First-principles data

compound	space group	case	method	remark	result
Na6(SO4)2ClF	Fm-3m	holes	HSE06 + SOC	The holes are so heavy that they may hop rather than move in bands, which the calculation assumes	900 K Seebeck coefficient when doped to 1e+18 carriers per cubic centimeter 928 μV/K; 900 K Seebeck coefficient when doped to 1e+19 carriers per cubic centimeter 730 μV/K; 900 K Seebeck coefficient when doped to 1e+20 carriers per cubic centimeter 531 μV/K; 900 K Seebeck coefficient when doped to 1e+21 carriers per cubic centimeter 330 μV/K
GaInCuAgTe4	I-4, #82	electrons	HSE06 + SOC	-	900 K Seebeck coefficient when doped to 1e+18 carriers per cubic centimeter -376 μV/K; 900 K Seebeck coefficient when doped to 1e+19 carriers per cubic centimeter -209 μV/K; 900 K Seebeck coefficient when doped to 1e+20 carriers per cubic centimeter -134 μV/K
Ti2O(PO4)2	P-1	holes	HSE06 + SOC	The holes are so heavy that they may hop rather than move in bands, which the calculation assumes	900 K Seebeck coefficient when doped to 1e+18 carriers per cubic centimeter 798 μV/K; 900 K Seebeck coefficient when doped to 1e+19 carriers per cubic centimeter 600 μV/K; 900 K Seebeck coefficient when doped to 1e+20 carriers per cubic centimeter 402 μV/K; 900 K Seebeck coefficient when doped to 1e+21 carriers per cubic centimeter 208 μV/K
InCa2N	Cmcm, #63	electrons	HSE06 + SOC	-	900 K Seebeck coefficient when doped to 1e+18 carriers per cubic centimeter 17 μV/K; 900 K Seebeck coefficient when doped to 1e+19 carriers per cubic centimeter 17 μV/K; 900 K Seebeck coefficient when doped to 1e+20 carriers per cubic centimeter 16 μV/K; 900 K Seebeck coefficient when doped to 1e+21 carriers per cubic centimeter -1 μV/K
Ba3Te2Se	P-3m1	holes	r²SCAN + SOC	-	900 K Seebeck coefficient when doped to 1e+18 carriers per cubic centimeter 653 μV/K; 900 K Seebeck coefficient when doped to 1e+19 carriers per cubic centimeter 456 μV/K; 900 K Seebeck coefficient when doped to 1e+20 carriers per cubic centimeter 267 μV/K; 900 K Seebeck coefficient when doped to 1e+21 carriers per cubic centimeter 120 μV/K
Cd3O2Cl2	P2_1/c, #14	holes	r²SCAN + SOC	-	900 K Seebeck coefficient when doped to 1e+18 carriers per cubic centimeter 787 μV/K; 900 K Seebeck coefficient when doped to 1e+19 carriers per cubic centimeter 588 μV/K; 900 K Seebeck coefficient when doped to 1e+20 carriers per cubic centimeter 391 μV/K; 900 K Seebeck coefficient when doped to 1e+21 carriers per cubic centimeter 202 μV/K
HfBa2Se4	I4/mmm, #139	holes	r²SCAN + SOC	The undoped crystal's own electrons and holes change the coefficient by 10 μV/K or more up to 10¹⁸ per cm³ at 600 K and up to 10¹⁹ at 900 K, and the second set's often at heavier doping and lower temperature too. Those values, of which some even have their sign reversed, hang on the gap, and on giving electrons and holes the same relaxation time. r2SCAN usually makes a gap too narrow. HSE06 gives these bands a gap of 1.12 eV	900 K Seebeck coefficient when doped to 1e+18 carriers per cubic centimeter -183 μV/K; 900 K Seebeck coefficient when doped to 1e+19 carriers per cubic centimeter 463 μV/K; 900 K Seebeck coefficient when doped to 1e+20 carriers per cubic centimeter 361 μV/K; 900 K Seebeck coefficient when doped to 1e+21 carriers per cubic centimeter 174 μV/K
ScTlSe2	R-3m, #166	holes	r²SCAN + SOC	The undoped crystal's own electrons and holes change the coefficient by 10 μV/K or more up to 10¹⁸ per cm³ at 900 K, and the second set's often at heavier doping and lower temperature too. Those values hang on the gap, and on giving electrons and holes the same relaxation time. r2SCAN usually makes a gap too narrow. HSE06 gives these bands a gap of 0.88 eV	900 K Seebeck coefficient when doped to 1e+18 carriers per cubic centimeter 313 μV/K; 900 K Seebeck coefficient when doped to 1e+19 carriers per cubic centimeter 287 μV/K; 900 K Seebeck coefficient when doped to 1e+20 carriers per cubic centimeter 124 μV/K
Y3IrO6	R-3	electrons	HSE06 + SOC	The electrons are so heavy that they may hop rather than move in bands, which the calculation assumes	900 K Seebeck coefficient when doped to 1e+18 carriers per cubic centimeter -827 μV/K; 900 K Seebeck coefficient when doped to 1e+19 carriers per cubic centimeter -629 μV/K; 900 K Seebeck coefficient when doped to 1e+20 carriers per cubic centimeter -430 μV/K; 900 K Seebeck coefficient when doped to 1e+21 carriers per cubic centimeter -230 μV/K
Al2PbS4	Cccm, #66	holes	r²SCAN + SOC	-	900 K Seebeck coefficient when doped to 1e+18 carriers per cubic centimeter 769 μV/K; 900 K Seebeck coefficient when doped to 1e+19 carriers per cubic centimeter 571 μV/K; 900 K Seebeck coefficient when doped to 1e+20 carriers per cubic centimeter 373 μV/K; 900 K Seebeck coefficient when doped to 1e+21 carriers per cubic centimeter 182 μV/K
Li3(TeO3)(OH)	P21/m	electrons	HSE06 + SOC	-	900 K Seebeck coefficient when doped to 1e+18 carriers per cubic centimeter -780 μV/K; 900 K Seebeck coefficient when doped to 1e+19 carriers per cubic centimeter -582 μV/K; 900 K Seebeck coefficient when doped to 1e+20 carriers per cubic centimeter -384 μV/K; 900 K Seebeck coefficient when doped to 1e+21 carriers per cubic centimeter -191 μV/K
Ca3IrC3N3	P6_3/m, #176	electrons	r²SCAN + SOC	The undoped crystal's own electrons and holes change the coefficient by 10 μV/K or more up to 10¹⁸ per cm³ at 900 K, and the second set's often at heavier doping and lower temperature too. Those values hang on the gap, and on giving electrons and holes the same relaxation time. r2SCAN usually makes a gap too narrow. HSE06 gives these bands a gap of 1.43 eV	900 K Seebeck coefficient when doped to 1e+18 carriers per cubic centimeter -470 μV/K; 900 K Seebeck coefficient when doped to 1e+19 carriers per cubic centimeter -406 μV/K; 900 K Seebeck coefficient when doped to 1e+20 carriers per cubic centimeter -219 μV/K; 900 K Seebeck coefficient when doped to 1e+21 carriers per cubic centimeter -72 μV/K
Nd3InC	Pm-3m	holes	r²SCAN + SOC	The undoped crystal's own electrons and holes change the coefficient by 10 μV/K or more up to 10²¹ per cm³ at 300 K, up to 10²¹ at 600 K and up to 10²¹ at 900 K, and the second set's often at heavier doping and lower temperature too. Those values hang on the overlap, and on giving electrons and holes the same relaxation time. r2SCAN can close a real gap. In the DFT code and without spin-orbit coupling, HSE06 gives these bands no gap	900 K Seebeck coefficient when doped to 1e+18 carriers per cubic centimeter 28 μV/K; 900 K Seebeck coefficient when doped to 1e+19 carriers per cubic centimeter 28 μV/K; 900 K Seebeck coefficient when doped to 1e+20 carriers per cubic centimeter 33 μV/K; 900 K Seebeck coefficient when doped to 1e+21 carriers per cubic centimeter 67 μV/K
GaCuTeSe	Cc, #9	holes	HSE06 + SOC	-	900 K Seebeck coefficient when doped to 1e+18 carriers per cubic centimeter 636 μV/K; 900 K Seebeck coefficient when doped to 1e+19 carriers per cubic centimeter 439 μV/K; 900 K Seebeck coefficient when doped to 1e+20 carriers per cubic centimeter 253 μV/K; 900 K Seebeck coefficient when doped to 1e+21 carriers per cubic centimeter 113 μV/K
anorpiment (As2S3)	-	holes	r²SCAN + SOC	-	900 K Seebeck coefficient when doped to 1e+18 carriers per cubic centimeter 682 μV/K; 900 K Seebeck coefficient when doped to 1e+19 carriers per cubic centimeter 484 μV/K; 900 K Seebeck coefficient when doped to 1e+20 carriers per cubic centimeter 288 μV/K; 900 K Seebeck coefficient when doped to 1e+21 carriers per cubic centimeter 112 μV/K
Cd2SrP2	P-3m1, #164	holes	HSE06 + SOC	-	900 K Seebeck coefficient when doped to 1e+18 carriers per cubic centimeter 648 μV/K; 900 K Seebeck coefficient when doped to 1e+19 carriers per cubic centimeter 450 μV/K; 900 K Seebeck coefficient when doped to 1e+20 carriers per cubic centimeter 259 μV/K; 900 K Seebeck coefficient when doped to 1e+21 carriers per cubic centimeter 100 μV/K
HgAg2SiTe2Se2	C2, #5	electrons	r²SCAN + SOC	The undoped crystal's own electrons and holes change the coefficient by 10 μV/K or more up to 10¹⁹ per cm³ at 900 K, and the second set's often at heavier doping and lower temperature too. Those values hang on the gap, and on giving electrons and holes the same relaxation time. r2SCAN usually makes a gap too narrow. HSE06 gives these bands a gap of 0.88 eV	900 K Seebeck coefficient when doped to 1e+18 carriers per cubic centimeter -266 μV/K; 900 K Seebeck coefficient when doped to 1e+19 carriers per cubic centimeter -293 μV/K; 900 K Seebeck coefficient when doped to 1e+20 carriers per cubic centimeter -171 μV/K
LaCsS2	R-3m, #166	electrons	r²SCAN + SOC	-	900 K Seebeck coefficient when doped to 1e+18 carriers per cubic centimeter -678 μV/K; 900 K Seebeck coefficient when doped to 1e+19 carriers per cubic centimeter -480 μV/K; 900 K Seebeck coefficient when doped to 1e+20 carriers per cubic centimeter -285 μV/K; 900 K Seebeck coefficient when doped to 1e+21 carriers per cubic centimeter -113 μV/K
ScB3O6	C2	electrons	r²SCAN + SOC	-	900 K Seebeck coefficient when doped to 1e+18 carriers per cubic centimeter -765 μV/K; 900 K Seebeck coefficient when doped to 1e+19 carriers per cubic centimeter -566 μV/K; 900 K Seebeck coefficient when doped to 1e+20 carriers per cubic centimeter -368 μV/K; 900 K Seebeck coefficient when doped to 1e+21 carriers per cubic centimeter -175 μV/K
delafossite AgLuO2	-	electrons	HSE06 + SOC	-	900 K Seebeck coefficient when doped to 1e+18 carriers per cubic centimeter -573 μV/K; 900 K Seebeck coefficient when doped to 1e+19 carriers per cubic centimeter -376 μV/K; 900 K Seebeck coefficient when doped to 1e+20 carriers per cubic centimeter -189 μV/K; 900 K Seebeck coefficient when doped to 1e+21 carriers per cubic centimeter -66 μV/K
monazite-type CaSO4	P21/c	electrons	HSE06 + SOC	-	900 K Seebeck coefficient when doped to 1e+18 carriers per cubic centimeter -556 μV/K; 900 K Seebeck coefficient when doped to 1e+19 carriers per cubic centimeter -359 μV/K; 900 K Seebeck coefficient when doped to 1e+20 carriers per cubic centimeter -177 μV/K
AlCdCl4	P-1, #2	electrons	HSE06 + SOC	-	900 K Seebeck coefficient when doped to 1e+18 carriers per cubic centimeter -605 μV/K; 900 K Seebeck coefficient when doped to 1e+19 carriers per cubic centimeter -407 μV/K; 900 K Seebeck coefficient when doped to 1e+20 carriers per cubic centimeter -216 μV/K; 900 K Seebeck coefficient when doped to 1e+21 carriers per cubic centimeter -55 μV/K
Rb3BAs2	C2/c, #15	electrons	r²SCAN + SOC	-	900 K Seebeck coefficient when doped to 1e+18 carriers per cubic centimeter -667 μV/K; 900 K Seebeck coefficient when doped to 1e+19 carriers per cubic centimeter -469 μV/K; 900 K Seebeck coefficient when doped to 1e+20 carriers per cubic centimeter -276 μV/K; 900 K Seebeck coefficient when doped to 1e+21 carriers per cubic centimeter -97 μV/K
BaSiF6	R-3m, #166	holes	r²SCAN + SOC	-	900 K Seebeck coefficient when doped to 1e+18 carriers per cubic centimeter 794 μV/K; 900 K Seebeck coefficient when doped to 1e+19 carriers per cubic centimeter 596 μV/K; 900 K Seebeck coefficient when doped to 1e+20 carriers per cubic centimeter 398 μV/K; 900 K Seebeck coefficient when doped to 1e+21 carriers per cubic centimeter 204 μV/K
orthorhombic TiY2O5	-	electrons	HSE06 + SOC	-	900 K Seebeck coefficient when doped to 1e+18 carriers per cubic centimeter -749 μV/K; 900 K Seebeck coefficient when doped to 1e+19 carriers per cubic centimeter -550 μV/K; 900 K Seebeck coefficient when doped to 1e+20 carriers per cubic centimeter -352 μV/K; 900 K Seebeck coefficient when doped to 1e+21 carriers per cubic centimeter -158 μV/K
SnGe2F6	C2/c, #15	holes	r²SCAN + SOC	-	900 K Seebeck coefficient when doped to 1e+18 carriers per cubic centimeter 762 μV/K; 900 K Seebeck coefficient when doped to 1e+19 carriers per cubic centimeter 563 μV/K; 900 K Seebeck coefficient when doped to 1e+20 carriers per cubic centimeter 365 μV/K; 900 K Seebeck coefficient when doped to 1e+21 carriers per cubic centimeter 166 μV/K
K2CdCr2O8·2H2O	P-1, #2	holes	HSE06 + SOC	-	900 K Seebeck coefficient when doped to 1e+18 carriers per cubic centimeter 768 μV/K; 900 K Seebeck coefficient when doped to 1e+19 carriers per cubic centimeter 570 μV/K; 900 K Seebeck coefficient when doped to 1e+20 carriers per cubic centimeter 372 μV/K; 900 K Seebeck coefficient when doped to 1e+21 carriers per cubic centimeter 179 μV/K
Ta6BaO16	Amm2, #38	holes	r²SCAN + SOC	-	900 K Seebeck coefficient when doped to 1e+18 carriers per cubic centimeter 751 μV/K; 900 K Seebeck coefficient when doped to 1e+19 carriers per cubic centimeter 553 μV/K; 900 K Seebeck coefficient when doped to 1e+20 carriers per cubic centimeter 355 μV/K; 900 K Seebeck coefficient when doped to 1e+21 carriers per cubic centimeter 168 μV/K
Ga2LiKCs4F12	R-3m, #166	holes	HSE06 + SOC	The holes are so heavy that they may hop rather than move in bands, which the calculation assumes	900 K Seebeck coefficient when doped to 1e+18 carriers per cubic centimeter 906 μV/K; 900 K Seebeck coefficient when doped to 1e+19 carriers per cubic centimeter 708 μV/K; 900 K Seebeck coefficient when doped to 1e+20 carriers per cubic centimeter 509 μV/K; 900 K Seebeck coefficient when doped to 1e+21 carriers per cubic centimeter 311 μV/K
Zn2MgO3	P-3m1, #164	holes	r²SCAN + SOC	-	900 K Seebeck coefficient when doped to 1e+18 carriers per cubic centimeter 910 μV/K; 900 K Seebeck coefficient when doped to 1e+19 carriers per cubic centimeter 712 μV/K; 900 K Seebeck coefficient when doped to 1e+20 carriers per cubic centimeter 514 μV/K; 900 K Seebeck coefficient when doped to 1e+21 carriers per cubic centimeter 317 μV/K
AlScCO	R-3m, #166	holes	HSE06 + SOC	-	900 K Seebeck coefficient when doped to 1e+18 carriers per cubic centimeter 616 μV/K; 900 K Seebeck coefficient when doped to 1e+19 carriers per cubic centimeter 445 μV/K; 900 K Seebeck coefficient when doped to 1e+20 carriers per cubic centimeter 247 μV/K; 900 K Seebeck coefficient when doped to 1e+21 carriers per cubic centimeter 66 μV/K
Ga2SrO4	P2_1/c, #14	electrons	HSE06 + SOC	-	900 K Seebeck coefficient when doped to 1e+18 carriers per cubic centimeter -510 μV/K; 900 K Seebeck coefficient when doped to 1e+19 carriers per cubic centimeter -314 μV/K; 900 K Seebeck coefficient when doped to 1e+20 carriers per cubic centimeter -138 μV/K